DFT results

Calculations on a silver interstitial defect in CdBeTe2 (space group Pna2_1) with r2SCAN+rVV10 yield a volume that one added Ag atom takes up of 16.1 Å³ and a change of the cell's net moment with one Ag atom added of 0.00 μB.
With r²SCAN, we obtain for a silver interstitial defect in ScAl3N4 (space group Cm) a volume that one added Ag atom takes up of 22.8 Å³ and a change of the cell's net moment with one Ag atom added of 1 μB.